| Compound | Space group | Theory | Calculated energy gap [eV] |
|---|---|---|---|
| rhombohedral SrGaC$_3$ | R-3m | r2SCAN | 0.0 |
| monoclinic BeGa$_2$I$_4$ | P2$_1$ | r2SCAN | 2.9 |
| TaOF2 | Cmmm | HSE06+D3 | 1.1 |
| triclinic Rb$_4$SnO$_4$ | P-1 | HSE06 | 3.8 |